Relaxed structures from a DFT study of Na on Al's site at the threading screw (c-type) dislocation in AlN (P63mc)

They can include metastable forms and reference structures, such as a clean host or a free molecule. Learned potentials proposed many of the starting structures, and made any amorphous part.

The defect in the dipole's cell (Al335N336Na), relaxed in r2SCAN:
672
Lattice="17.0646 -18.8737 2.4891 20.2065 18.8737 -2.4891 0 0 9.9566" pbc="T T T"
N 26.644 11.684 -1.416
N 17.368 11.695 -1.329
N 15.812 14.404 -1.322
N 20.456 11.698 -1.204
N 23.551 11.698 -1.234
N 18.898 14.416 -1.095
Al 14.23 9.904 -1.025
N 22.002 14.407 -1.049
Al 26.671 9.884 -0.872
Al 15.799 7.23 -0.823
Al 17.346 9.898 -0.766
Al 15.784 12.581 -0.835
N 20.432 17.115 -0.803
Al 25.104 7.21 -0.741
Al 20.449 9.894 -0.652
Al 23.556 9.896 -0.688
Al 25.117 12.582 -0.674
Al 17.345 4.508 -0.554
Al 18.896 7.197 -0.645
Al 22.001 7.197 -0.617
Al 18.894 12.595 -0.621
Al 22.004 12.589 -0.573
Al 20.447 4.502 -0.461
Al 23.554 4.506 -0.511
Al 17.326 15.297 -0.511
Al 20.445 15.283 -0.392
Al 18.9 1.81 -0.227
Al 22 1.81 -0.216
N 4.907 4.508 -0.109
N 31.103 1.755 -0.041
Al 23.528 -0.879 0.127
Al 1.786 0.884 0.086
Al 4.888 0.885 0.088
Al 35.932 0.87 0.129
N 7.976 4.618 0.096
Al 14.124 -0.922 0.201
Al 7.934 0.933 0.25
Al 32.73 0.886 0.213
N 9.33 2.078 0.172
N 32.799 4.473 0.199
Al 26.601 -0.944 0.309
N 9.597 7.211 0.402
Al 15.772 -3.581 0.495
Al 25.097 -3.581 0.532
Al 6.449 3.6 0.479
N 11.157 9.898 0.544
N 11.069 -4.502 0.601
N 11.157 4.506 0.589
N 29.791 -4.48 0.652
Al 11.06 1.503 0.672
N 29.701 4.474 0.674
Al 12.67 -3.529 0.824
Al 7.977 6.354 0.807
N 12.709 7.207 0.76
Al 26.62 -6.316 0.895
Al 28.141 -3.615 0.905
Al 31.29 3.468 0.876
Al 9.445 3.775 0.882
N 28.191 7.182 0.881
N 14.262 9.9 0.877
N 12.872 1.962 1.04
N 26.636 9.874 1.028
N 7.977 -4.486 1.056
N 26.645 4.467 1.142
N 14.282 4.555 1.099
N 15.818 7.212 1.078
N 17.364 9.899 1.133
N 15.819 12.598 1.06
Al 11.134 -6.285 1.179
N 9.559 -1.738 1.221
Al 11.117 6.308 1.167
N 25.087 7.182 1.156
N 20.452 9.896 1.249
N 23.544 9.895 1.212
N 25.093 12.595 1.228
Al 9.576 -8.99 1.32
Al 29.736 -6.268 1.253
N 4.899 -4.474 1.346
N 28.225 1.716 1.342
N 17.347 4.474 1.347
Al 29.784 6.268 1.274
N 18.903 7.183 1.255
N 21.997 7.184 1.285
Al 12.674 9.003 1.317
N 18.909 12.611 1.277
N 22 12.603 1.327
N 31.221 -1.707 1.379
N 20.446 4.473 1.441
N 23.548 4.473 1.391
N 17.36 15.328 1.382
Al 9.565 -3.618 1.512
N 6.423 -1.773 1.527
Al 28.224 8.978 1.467
Al 14.23 11.69 1.47
N 20.454 15.308 1.506
Al 8.018 -6.299 1.552
Al 31.265 -3.629 1.627
N 34.373 -1.728 1.604
N 15.772 1.748 1.582
N 25.092 1.762 1.582
Al 12.703 3.683 1.559
Al 14.235 6.347 1.576
Al 26.666 6.299 1.649
Al 15.787 9.009 1.622
N 3.34 -1.766 1.666
N 18.886 1.768 1.675
N 21.997 1.768 1.688
Al 28.245 3.641 1.66
Al 25.106 8.984 1.722
Al 17.343 11.687 1.747
Al 26.654 11.651 1.666
Al 15.79 14.368 1.747
Al 17.334 6.298 1.815
Al 18.893 8.99 1.801
Al 22 8.991 1.837
Al 23.554 11.685 1.844
Al 6.466 -3.607 1.915
Al 15.772 3.608 1.917
Al 20.444 6.293 1.917
Al 23.553 6.294 1.868
Al 20.446 11.689 1.873
N 17.312 -0.931 1.995
N 20.445 -0.924 1.989
N 23.581 -0.926 2.036
N 1.786 0.926 1.986
N 4.893 0.932 1.994
N 35.93 0.935 2.028
Al 25.109 3.601 1.976
Al 18.887 14.389 1.977
Al 22 14.381 2.027
Al 3.353 -3.597 2.075
N 14.101 -0.976 2.121
Al 29.516 0.597 2.105
N 7.94 0.943 2.114
N 32.731 1.05 2.135
Al 18.884 3.601 2.08
Al 21.996 3.6 2.098
Al 7.877 -0.883 2.223
N 26.729 -0.936 2.211
Al 10.668 -0.717 2.201
Al 14.138 0.947 2.189
N 18.856 -14.379 2.328
N 18.879 -3.611 2.263
N 22 -3.607 2.283
Al 4.885 -0.909 2.334
Al 32.834 -0.838 2.254
Al 17.32 0.91 2.339
Al 26.567 0.885 2.302
Al 20.444 17.07 2.28
N 15.725 -14.387 2.417
N 20.432 -6.292 2.441
N 15.756 -3.619 2.391
N 25.124 -3.604 2.434
N 30.184 -1.15 2.436
Al 1.786 -0.908 2.372
Al 35.939 -0.907 2.375
Al 20.437 0.909 2.376
Al 23.542 0.91 2.377
N 10.968 0.999 2.431
N 6.468 3.624 2.385
N 17.305 -11.693 2.511
N 20.42 -11.679 2.483
N 18.87 -8.99 2.519
N 17.318 -6.301 2.492
N 23.552 -6.291 2.541
N 23.52 -11.642 2.605
N 15.76 -9.008 2.63
N 21.98 -8.973 2.554
N 14.186 -11.692 2.687
N 25.103 -8.984 2.738
N 14.208 -6.341 2.691
N 12.64 -3.682 2.729
Al 15.748 -1.768 2.73
Al 18.882 -1.781 2.668
Al 22.008 -1.78 2.689
Al 3.344 1.783 2.671
N 9.55 3.699 2.741
N 8.023 6.33 2.707
N 26.665 -6.303 2.794
N 28.25 -3.645 2.822
Al 25.147 -1.779 2.819
Al 6.428 1.788 2.773
Al 34.387 1.786 2.784
N 31.26 3.662 2.787
Al 17.304 -15.301 2.869
Al 20.412 -15.295 2.852
N 12.64 -8.997 2.884
Al 20.439 -4.474 2.916
Al 14.192 -15.317 3.031
Al 18.87 -12.599 3.03
N 11.072 -11.689 2.993
Al 17.333 -4.48 2.968
Al 23.552 -4.472 3.004
Al 9.49 1.854 3.046
Al 4.902 4.487 2.965
Al 15.765 -12.606 3.129
Al 21.967 -12.584 3.079
Al 17.33 -9.903 3.142
Al 20.426 -9.885 3.107
Al 18.884 -7.184 3.071
Al 21.983 -7.171 3.1
N 11.085 -6.304 3.08
Al 28.412 -1.839 3.079
N 11.158 6.282 3.068
Al 23.517 -9.863 3.224
N 9.535 -8.994 3.218
Al 15.79 -7.209 3.192
N 29.788 -6.278 3.165
Al 14.245 -4.539 3.176
Al 7.974 4.527 3.226
Al 32.875 4.52 3.243
N 29.736 6.297 3.177
N 12.711 8.977 3.218
Al 14.225 -9.902 3.322
Al 25.084 -7.181 3.279
Al 26.648 -4.487 3.262
Al 12.729 -1.958 3.315
Al 12.66 -12.611 3.371
N 9.424 -3.725 3.381
Al 31.387 1.932 3.353
N 28.193 8.986 3.368
N 14.274 11.672 3.369
Al 26.635 -9.869 3.475
Al 12.68 -7.205 3.476
N 7.958 -6.331 3.452
N 31.348 -3.574 3.501
N 12.672 3.527 3.457
N 28.109 3.7 3.501
N 14.251 6.276 3.471
N 26.617 6.317 3.546
Al 9.565 7.199 3.473
N 15.812 8.977 3.52
Al 11.123 -9.903 3.621
Al 28.195 -7.178 3.585
N 25.084 8.992 3.621
Al 11.126 9.897 3.625
N 17.377 11.672 3.643
N 26.636 11.67 3.567
N 15.854 14.352 3.627
Al 11.103 -4.513 3.666
Al 11.074 4.501 3.686
N 17.351 6.269 3.714
N 18.911 8.974 3.7
N 22 8.984 3.738
N 23.55 11.699 3.744
Al 9.569 -7.21 3.837
Al 29.751 -4.51 3.78
N 6.428 -3.576 3.825
N 10.964 -1.375 3.797
N 29.615 1.175 3.78
N 15.789 3.564 3.808
Al 29.774 4.525 3.772
N 20.448 6.273 3.816
N 23.538 6.278 3.769
N 20.46 11.691 3.773
N 25.079 3.577 3.879
Al 12.663 7.197 3.85
N 18.915 14.399 3.876
N 22.008 14.406 3.929
N 3.339 -3.571 3.974
N 18.89 3.573 3.978
N 21.988 3.573 3.996
Al 28.22 7.203 3.955
Al 14.229 9.887 3.96
N 7.902 -0.868 4.07
N 32.896 -0.787 4.115
N 14.132 0.867 4.104
Al 26.663 9.878 4.11
Al 15.801 12.56 4.143
Al 7.967 -4.594 4.171
Al 9.286 -2.054 4.204
Al 31.322 -1.818 4.223
N 4.877 -0.876 4.234
N 17.315 0.877 4.232
N 26.554 0.879 4.15
Al 14.2 4.492 4.152
Al 15.777 7.194 4.156
Al 25.094 7.215 4.237
Al 17.344 9.88 4.211
N 20.453 17.108 4.181
N 1.791 -0.877 4.272
N 35.964 -0.872 4.272
N 20.434 0.881 4.274
N 23.531 0.882 4.274
Al 12.472 1.773 4.266
Al 27.989 1.997 4.255
Al 26.619 4.577 4.253
Al 18.887 7.188 4.332
Al 20.447 9.889 4.326
Al 23.552 9.898 4.29
Al 25.117 12.584 4.304
Al 4.899 -4.501 4.424
Al 17.316 4.495 4.422
Al 21.995 7.195 4.362
Al 18.898 12.581 4.355
Al 22.005 12.589 4.405
Al 20.436 4.497 4.517
Al 23.543 4.503 4.468
Al 17.343 15.26 4.465
N 15.814 -1.824 4.626
N 18.906 -1.809 4.568
N 22.029 -1.806 4.589
N 3.376 1.81 4.572
Al 15.713 1.804 4.602
Al 20.452 15.277 4.587
Al 6.428 -1.807 4.663
N 25.189 -1.809 4.71
Al 34.379 -1.79 4.691
N 6.513 1.81 4.675
Al 18.868 1.807 4.744
Al 25.076 1.815 4.72
N 34.454 1.835 4.676
N 17.302 -15.26 4.769
N 20.419 -15.261 4.753
N 20.452 -4.494 4.817
Al 3.342 -1.806 4.751
Al 21.984 1.807 4.77
N 14.185 -15.245 4.927
N 18.872 -12.578 4.93
N 17.338 -4.507 4.867
N 23.577 -4.493 4.907
N 9.696 1.858 4.904
N 4.933 4.498 4.868
N 15.756 -12.575 5.029
N 21.983 -12.569 4.98
N 17.327 -9.897 5.042
N 20.435 -9.882 5.008
N 18.887 -7.194 4.971
N 21.999 -7.183 5.001
N 28.514 -1.75 5.047
N 23.543 -9.871 5.123
N 15.789 -7.23 5.091
N 14.27 -4.615 5.072
N 12.917 -2.073 5.147
Al 17.357 -0.883 5.066
Al 20.46 -0.885 5.063
Al 23.589 -0.886 5.102
Al 1.817 0.886 5.064
Al 4.931 0.882 5.077
Al 36 0.887 5.1
N 8.055 4.516 5.117
N 32.894 4.607 5.143
Al 17.3 -17.091 5.173
N 14.207 -9.885 5.221
N 25.116 -7.193 5.176
N 26.702 -4.498 5.153
Al 14.312 -0.927 5.226
Al 26.789 -0.917 5.202
Al 8.125 0.926 5.179
N 31.569 2.072 5.163
N 12.642 -12.551 5.263
Al 18.897 -3.578 5.341
Al 32.974 0.904 5.295
Al 18.866 -14.396 5.405
N 26.67 -9.882 5.374
N 12.65 -7.207 5.378
Al 22.005 -3.577 5.359
N 9.61 7.196 5.371
Al 15.764 -14.394 5.497
N 11.091 -9.89 5.521
N 28.241 -7.193 5.485
Al 20.439 -6.275 5.519
Al 15.798 -3.596 5.456
Al 25.117 -3.58 5.522
Al 6.475 3.582 5.474
N 11.157 9.884 5.523
Al 17.328 -11.698 5.588
Al 20.423 -11.687 5.56
Al 18.883 -8.986 5.595
Al 21.977 -8.973 5.634
Al 17.343 -6.288 5.566
Al 23.543 -6.275 5.62
N 11.091 -4.502 5.565
Al 11.186 -1.496 5.648
Al 29.896 1.393 5.649
N 11.179 4.503 5.58
Al 23.512 -11.667 5.691
Al 15.794 -9.007 5.709
N 9.539 -7.201 5.738
N 29.837 -4.51 5.666
N 29.746 4.525 5.66
N 12.706 7.194 5.747
Al 14.228 -11.684 5.76
Al 25.083 -8.98 5.814
Al 14.27 -6.349 5.783
Al 9.579 3.531 5.803
Al 8.017 6.296 5.778
Al 26.646 -6.284 5.865
Al 12.802 -3.769 5.858
Al 28.222 -3.586 5.884
Al 31.437 3.741 5.932
N 28.189 7.21 5.856
N 14.262 9.888 5.858
Al 12.68 -8.997 5.961
N 9.375 -1.958 6.017
N 14.27 4.488 6.035
N 26.645 9.902 6.01
N 15.856 12.536 6.041
Al 11.126 -11.68 6.076
Al 11.132 -6.301 6.144
N 7.966 -4.55 6.076
N 31.48 -1.839 6.072
N 28.11 1.941 6.08
N 26.617 4.55 6.149
N 15.812 7.191 6.052
N 25.081 7.212 6.137
N 17.374 9.873 6.11
N 12.688 1.741 6.202
Al 11.115 6.288 6.157
N 18.906 7.177 6.233
N 20.457 9.893 6.227
N 23.545 9.906 6.191
N 25.104 12.609 6.204
Al 9.576 -8.992 6.295
Al 29.75 -6.286 6.271
N 4.899 -4.468 6.324
N 17.347 4.477 6.325
Al 29.783 6.311 6.255
N 21.997 7.186 6.263
Al 12.675 8.994 6.297
N 18.922 12.596 6.257
N 22.008 12.607 6.306
N 20.449 4.473 6.418
N 23.548 4.476 6.369
Al 28.229 9.001 6.447
Al 14.234 11.687 6.441
N 17.393 15.289 6.367
Al 9.544 -3.677 6.537
N 15.82 1.776 6.506
Al 12.682 3.623 6.491
Al 14.23 6.304 6.53
N 20.467 15.305 6.486
Al 8.012 -6.339 6.554
Al 31.346 -3.622 6.587
N 34.413 -1.77 6.595
N 6.474 -1.744 6.56
Al 29.916 -1.079 6.635
N 18.901 1.772 6.646
N 25.133 1.76 6.613
Al 28.204 3.672 6.573
Al 26.659 6.344 6.637
Al 15.786 8.994 6.595
Al 26.676 11.69 6.645
N 3.359 -1.764 6.653
N 22.008 1.771 6.669
Al 25.109 9.008 6.702
Al 17.364 11.655 6.727
Al 15.856 14.291 6.736
Al 17.335 6.298 6.793
Al 23.556 6.299 6.844
Al 18.901 8.981 6.78
Al 22.005 8.993 6.815
Al 23.564 11.695 6.821
Al 6.473 -3.602 6.895
Al 15.779 3.612 6.894
Al 20.447 6.292 6.894
Al 20.458 11.685 6.851
N 17.352 -0.929 6.972
N 20.457 -0.923 6.965
N 23.575 -0.929 6.997
N 1.819 0.926 6.965
N 4.94 0.933 6.973
N 35.995 0.93 7
Al 25.118 3.61 6.954
Al 18.911 14.375 6.959
Al 22.014 14.385 7.006
N 17.331 -17.057 7.071
Al 3.359 -3.595 7.057
N 26.749 -0.977 7.111
N 14.307 -0.94 7.091
N 8.148 0.979 7.1
Al 18.89 3.603 7.053
Al 22.002 3.601 7.076
N 18.887 -3.611 7.242
Al 8.106 -0.942 7.167
N 30.101 0.634 7.238
Al 11.574 0.722 7.179
Al 14.366 0.887 7.201
Al 26.772 0.927 7.197
N 32.972 0.883 7.162
Al 20.436 17.072 7.25
N 18.876 -14.376 7.307
N 21.995 -3.61 7.26
Al 32.829 -0.963 7.265
Al 4.923 -0.906 7.317
Al 35.953 -0.912 7.344
Al 17.356 0.912 7.313
Al 23.568 0.908 7.339
N 15.763 -14.364 7.397
N 20.434 -6.297 7.42
N 15.777 -3.621 7.363
N 25.096 -3.62 7.418
N 11.279 -0.995 7.408
Al 1.802 -0.908 7.353
Al 20.451 0.91 7.351
N 6.49 3.62 7.37
N 17.32 -11.685 7.489
N 20.432 -11.684 7.462
N 18.877 -8.991 7.497
N 21.986 -8.987 7.534
N 17.326 -6.303 7.468
N 23.544 -6.303 7.52
N 23.542 -11.68 7.588
N 15.771 -8.995 7.61
Al 3.372 1.783 7.647
N 14.215 -11.65 7.662
N 25.096 -9.014 7.711
N 14.224 -6.326 7.684
N 28.114 -3.823 7.732
N 12.696 -3.695 7.718
Al 18.901 -1.781 7.65
Al 22.009 -1.78 7.663
Al 6.501 1.771 7.709
N 9.607 3.684 7.709
N 8.035 6.34 7.67
Al 17.327 -15.294 7.85
Al 20.432 -15.296 7.83
N 26.631 -6.376 7.756
Al 15.818 -1.785 7.751
Al 25.127 -1.767 7.753
Al 34.456 1.764 7.785
N 31.305 3.601 7.792
N 12.646 -8.981 7.862
Al 17.343 -4.485 7.943
Al 20.439 -4.479 7.895
Al 4.913 4.48 7.947
Al 14.229 -15.281 7.996
Al 18.879 -12.598 8.009
N 11.088 -11.66 7.98
Al 18.887 -7.186 8.05
N 11.09 -6.276 8.046
Al 23.531 -4.48 7.986
Al 12.758 -1.849 8.023
Al 31.35 1.704 7.989
Al 15.779 -12.59 8.105
Al 21.977 -12.596 8.06
Al 17.336 -9.897 8.122
Al 20.43 -9.891 8.086
Al 21.979 -7.182 8.079
N 11.162 6.304 8.059
Al 23.521 -9.893 8.201
N 9.539 -8.968 8.196
Al 15.8 -7.202 8.18
N 29.782 -6.294 8.163
Al 26.565 -4.59 8.25
Al 14.273 -4.522 8.203
N 29.809 -1.821 8.223
Al 8.001 4.54 8.156
N 29.738 6.266 8.154
N 12.714 8.992 8.196
Al 14.237 -9.877 8.303
Al 25.062 -7.222 8.256
Al 28.068 -2.083 8.296
Al 9.518 1.962 8.295
Al 32.888 4.469 8.264
N 28.197 8.98 8.347
N 14.268 11.692 8.343
Al 12.703 -12.539 8.362
Al 12.684 -7.19 8.45
N 7.997 -6.27 8.449
N 9.575 -3.523 8.435
N 12.823 3.726 8.361
N 14.291 6.333 8.431
Al 26.635 -9.887 8.451
N 31.483 -3.754 8.474
N 28.159 3.59 8.487
N 26.635 6.307 8.535
Al 9.566 7.203 8.456
N 15.82 9.003 8.495
Al 11.127 -9.878 8.603
Al 28.187 -7.188 8.565
Al 11.145 4.517 8.646
N 25.091 8.992 8.6
Al 11.124 9.896 8.6
Al 11.174 -4.494 8.663
Al 29.741 -4.457 8.688
Al 29.812 4.474 8.736
N 17.361 6.282 8.696
N 23.545 6.28 8.744
N 18.911 8.983 8.681
N 22.002 8.987 8.716
Al 9.585 -7.185 8.828
N 6.457 -3.56 8.786
N 11.282 1.376 8.777
N 15.819 3.579 8.804
N 20.454 6.277 8.795
Al 12.68 7.214 8.816
N 25.091 3.584 8.853
Al 28.235 7.193 8.941
N 3.357 -3.568 8.955
N 14.344 0.869 9.049
N 18.907 3.575 8.953
N 21.999 3.577 8.976
Al 8.046 -4.484 9.13
N 8.112 -0.864 9.082
N 26.677 0.894 9.123
Al 9.772 -1.766 9.242
N 32.757 -0.974 9.183
N 4.925 -0.874 9.211
N 35.936 -0.881 9.243
N 17.368 0.878 9.213
N 23.544 0.878 9.236
Al 12.96 2.057 9.184
Al 14.28 4.599 9.151
Al 26.646 4.555 9.208
Al 31.226 -2.059 9.291
N 1.795 -0.879 9.252
N 20.452 0.881 9.251
Al 4.928 -4.487 9.4
Na 29.577 -0.054 9.448
N 3.34 1.81 9.546
Al 28.01 2.045 9.479
Al 6.528 -1.798 9.579
N 18.874 -1.808 9.552
N 21.989 -1.807 9.566
N 6.433 1.827 9.605
Al 15.816 1.811 9.642
Al 25.099 1.811 9.631
N 20.433 -15.261 9.73
Al 3.366 -1.802 9.721
N 15.735 -1.809 9.653
N 25.07 -1.802 9.66
Al 34.362 -1.822 9.657
N 34.341 1.786 9.687
N 17.317 -15.262 9.751
N 17.311 -4.5 9.847
N 20.435 -4.495 9.797
N 14.199 -15.268 9.9
N 18.873 -12.577 9.909
N 23.554 -4.501 9.888
N 12.555 -1.858 9.881
N 15.756 -12.577 10.007
N 21.986 -12.574 9.961
N 17.318 -9.89 10.022
N 20.43 -9.883 9.987
N 18.875 -7.191 9.952
N 21.989 -7.186 9.979
Al 20.432 -0.884 10.044
N 23.537 -9.878 10.099
N 15.763 -7.203 10.078
N 26.636 -4.582 10.149
N 14.192 -4.518 10.095
N 27.999 -1.977 10.094
Al 17.317 -0.88 10.056
Al 17.329 -17.095 10.156
N 14.2 -9.888 10.204
N 25.094 -7.219 10.157
N 12.647 -12.584 10.263
N 12.636 -7.201 10.349
Al 18.879 -3.578 10.32
Al 21.988 -3.578 10.339
Al 18.875 -14.395 10.384
N 26.666 -9.884 10.353
Al 15.767 -14.399 10.47
Al 20.424 -11.688 10.539
N 11.089 -9.897 10.501
N 28.226 -7.2 10.468
Al 17.33 -6.281 10.549
Al 20.43 -6.275 10.498
Al 17.325 -11.696 10.567
Al 18.878 -8.985 10.575
Al 21.974 -8.974 10.611
Al 23.534 -6.279 10.597
Al 14.227 -11.692 10.747
Al 23.516 -11.67 10.662
Al 15.781 -8.994 10.69
N 9.542 -7.195 10.725
Al 25.074 -8.992 10.794
Al 14.229 -6.297 10.756
Al 12.675 -8.991 10.941
Al 11.125 -11.694 11.053
N 17.282 -17.071 12.059
